{"formula": "Cr₂WRh₉", "sg": "P3̄m1, No. 164", "xc": "HSE", "average DOS within approximately ±0.4 eV of the Fermi level [states/eV per atom]": 0.639, "spin polarisation of the electronic states near the Fermi level [%]": 27.12, "max. atomic spin moment ms [μB]": 3.315}
{"formula": "RbKPdC₂", "sg": "P3m1, No. 156", "xc": "HSE", "theoretical band-gap energy [eV]": 2.38}
{"formula": "HgZn2SeTe2", "sg": "Imm2", "xc": "HISS", "average volume per atom [Å^3/atom]": 28.5}
{"formula": "Pt₃Ag₂Cu", "sg": "P3̄m1, No. 164", "case": "+2% [112̄0] uniaxial strain", "xc": "LDA", "average DOS within approximately ±0.2 eV of the Fermi level [states/eV per atom]": 0.444}
{"formula": "Mg₂CoSn", "sg": "P6₃/mmc, No. 194", "xc": "GGA-PBEsol", "lattice parameter a [Å]": 4.383, "cell parameter along the c axis [Å]": 8.587, "density [g/cc]": 5.261, "mean distance to the closest neighbouring atom [Å]": 2.663}
{"formula": "Rb₂BaCd₂O₄", "sg": "C2/m, No. 12", "xc": "r²SCAN", "heat of formation [eV/atom]": -1.60}
{"formula": "MgTiNi₂", "sg": "Fm3̄m, No. 225", "xc": "HSE", "average volume per atom [Å^3/atom]": 13.3}
{"formula": "Ba₆SSe₃Te₂", "sg": "C2/m, No. 12", "xc": "PET-OMAD-S (machine-learned potential)", "lowest zone-centre optic mode frequency (negative when imaginary) [cm-1]": 37.33, "average lattice thermal conductivity at 300 K [W/m·K]": 2.155, "average lattice thermal conductivity of the isotopically pure crystal at 300 K [W/m·K]": 2.166}
{"formula": "ZrRuZnIn", "sg": "F4̄3m, No. 216", "xc": "r²SCAN", "density [g/cc]": 8.952, "mean distance to the closest neighbouring atom [Å]": 2.821, "lattice parameter a [Å]": 6.514, "avg. NN distance at the Ru site (8 neighbors) [Å]": 2.821}
{"formula": "CuNiH3", "sg": "Pm-3m", "xc": "GGA-PBEsol", "average volume per atom [Å^3/atom]": 6.4}
{"formula": "YScInN3", "sg": "P2/m", "xc": "GGA-PBEsol", "remark": "without LO-TO splitting", "highest optical phonon frequency at Γ [cm-1]": 618}
{"formula": "VCrIr₃Mn₃", "sg": "P6̄m2, No. 187", "xc": "r²SCAN", "lowest zone-centre optic mode frequency (negative when imaginary) [cm-1]": -64.40}